Formula; Symmetry; Case; Theory; Remark; Result
lanthanum aluminum carbide La₃AlC; No. 221; -3% biaxial strain parallel to (001); DFT (PBE); -; "strain energy per atom 20.46 meV atom⁻¹; average in-plane stress (tensile positive) -4.092 GPa"
Ru₅CuAl₆ intermetallic; No. 65; ε = -3.6% along [001], all other strain components zero; DFT (PBEsol); doubtful; strain energy per atom 18.69 meV atom⁻¹
InGa3Al2N6; Pm; +2% uniaxial strain along [010]; DFT (PBEsol); -; "strain energy per atom 3.543 meV atom⁻¹; uniaxial normal stress (compression negative) 4.884 GPa"
titanium vanadium oxide TiVO₄; No. 7; ε = -2.25% along [010], all other strain components zero; PET-OMat-S (machine-learned potential); -; "strain energy per atom 3.967 meV atom⁻¹; uniaxial normal stress (compression negative) -5.799 GPa"
SnGeSi₄; No. 156; +1.5% [11̄00] uniaxial strain; DFT (PBE); -; "strain energy per atom 2.000 meV atom⁻¹; uniaxial normal stress (compression negative) 1.829 GPa"
ordered Ga₀.₅Al₀.₅Sb; No. 156; +2% biaxial strain parallel to (112̄0); vdW-DF; -; "strain energy per atom 6.925 meV atom⁻¹; average in-plane stress (tensile positive) 1.696 GPa"
4H-ZnS; -; +1.6% biaxial strain parallel to (0001); Stillinger-Weber (force field); -; "strain energy per atom 2.899 meV atom⁻¹; average in-plane stress (tensile positive) 1.472 GPa"
ordered In₀.₆₂₅Ga₀.₃₇₅Se; No. 156; +2.4% shear deformation between [0001] and [11̄00]; DFT-LDA; -; "strain energy per atom 0.439 meV atom⁻¹; shearing stress (τ) 0.211 GPa"
ordered Hf₀.₅Zr₀.₅O₂; No. 59; +1.6% equibiaxial strain in (001), other strain components zero; MACE-MPA-0 (machine-learned potential); -; "strain energy per atom 10.00 meV atom⁻¹; average in-plane stress (tensile positive) 8.424 GPa"
InGa₂Bi₃ intermetallic; No. 119; +1% biaxial strain parallel to (001); PET-OMAD-S (machine-learned potential); -; "strain energy per atom 0.892 meV atom⁻¹; average in-plane stress (tensile positive) 0.423 GPa"
tungsten molybdenum silicide W₂MoSi₆; No. 21; -1% biaxial strain parallel to (001); PET-OMAD-S (machine-learned potential); -; "strain energy per atom 3.349 meV atom⁻¹; average in-plane stress (tensile positive) -4.126 GPa"
GeSiO4; Cmmm; +3% biaxial strain in the (001) plane; WC; -; "strain energy per atom 19.06 meV atom⁻¹; average in-plane stress (tensile positive) 11.08 GPa"
Mg5ZnO6; Cmmm; +1% biaxial strain in the (001) plane; DFT (PBEsol); -; "strain energy per atom 1.646 meV atom⁻¹; average in-plane stress (tensile positive) 3.006 GPa"
MoSSe; -; 2D sheet, uniaxial strain of -0.8% in the sheet plane, transverse to the shortest primitive vector; MACE-MPA-0 (machine-learned potential); -; "strain energy per atom 0.820 meV atom⁻¹; uniaxial stress (tension positive) -1.078 N/m"
TiSiC₂; No. 156; -1% biaxial strain parallel to (0001); PET-OMat-S (machine-learned potential); -; "strain energy per atom 2.343 meV atom⁻¹; average in-plane stress (tensile positive) -3.256 GPa"
SnGeBi₄Te₈; -; 2D sheet, biaxial in-plane strain ε = +3.6%; DFT (r2SCAN); -; "strain energy per atom 18.13 meV atom⁻¹; average in-plane stress (tensile positive) 3.234 N/m"
ordered InSb₀.₂₅As₀.₇₅; No. 215; +2.25% shear deformation between [110] and [001]; GFN1-xTB (tight binding); -; "strain energy per atom -5.965 meV atom⁻¹; shearing stress (τ) 0.280 GPa"
Al₂NP; No. 160; +2.4% biaxial strain parallel to (0001); vdW-DF-cx; -; "strain energy per atom 11.65 meV atom⁻¹; average in-plane stress (tensile positive) 4.970 GPa"
magnesium zinc oxide Mg₆ZnO₇; No. 166; +1% [112̄0] uniaxial strain; MACE-MPA-0 (machine-learned potential); -; "strain energy per atom 0.779 meV atom⁻¹; uniaxial normal stress (compression negative) 2.546 GPa"
wurtzite ZnSe; P63mc; -0.75% biaxial strain in the (0001) plane; PET-OMat-S+D3(BJ) (machine-learned potential); -; "strain energy per atom 1.034 meV atom⁻¹; average in-plane stress (tensile positive) -0.994 GPa"
Zn₂NCl; No. 156; +2% biaxial strain parallel to (0001); PBE+D3(BJ); -; "strain energy per atom 7.414 meV atom⁻¹; average in-plane stress (tensile positive) 3.512 GPa"
gamma-TiH; No. 131; -2.4% biaxial strain parallel to (001); WC; doubtful; strain energy per atom 7.500 meV atom⁻¹
ordered WS₀.₅Se₁.₅; No. 10; +1% biaxial strain parallel to (001); PBE+D3(BJ); -; "strain energy per atom 2.805 meV atom⁻¹; average in-plane stress (tensile positive) 2.384 GPa"
cubic AlSb; -; +4.5% biaxial strain parallel to (111); RPBE; -; "strain energy per atom 37.69 meV atom⁻¹; average in-plane stress (tensile positive) 4.015 GPa"
K₆Si₂O₇; No. 14; +1.6% [010] uniaxial strain; DFT (PBEsol); -; "strain energy per atom 0.811 meV atom⁻¹; uniaxial normal stress (compression negative) 0.956 GPa"
ordered Cd₀.₅Zn₀.₅Se; No. 160; +4.5% biaxial strain parallel to (0001); PBE+D3(BJ); doubtful: it includes the strain energy of another functional's geometry; strain energy per atom 25.88 meV atom⁻¹
lead silicide PbSi₅; No. 12; +3% biaxial strain parallel to (010); PET-OMat-S (machine-learned potential); -; "strain energy per atom 17.14 meV atom⁻¹; average in-plane stress (tensile positive) 3.752 GPa"
Ni₃Pb₂Se₂ shandite; -; +1.5% equibiaxial strain in (101̄0), other strain components zero; MACE-MPA-0 (machine-learned potential); -; "strain energy per atom 2.997 meV atom⁻¹; average in-plane stress (tensile positive) 1.592 GPa"
lead titanium tin oxide Pb₃Ti₂SnO₉; No. 8; ε = -3% along [001], all other strain components zero; DFT (PBE); -; "strain energy per atom 6.452 meV atom⁻¹; uniaxial normal stress (compression negative) -4.567 GPa"
calcite-type ScBO₃; No. 167; +2.4% shear deformation between [0001] and [11̄00]; vdW-DF-cx; -; "strain energy per atom 1.445 meV atom⁻¹; shearing stress (τ) 1.896 GPa"
ordered RuGe₀.₇₅Si₀.₂₅; No. 146; -1.5% biaxial strain parallel to (0001); DFT (PBE); -; "strain energy per atom 8.091 meV atom⁻¹; average in-plane stress (tensile positive) -5.995 GPa"
PdNi₃ intermetallic; No. 65; ε = +1% along [001], all other strain components zero; MEAM (force field); -; "strain energy per atom 1.134 meV atom⁻¹; uniaxial normal stress (compression negative) 2.933 GPa"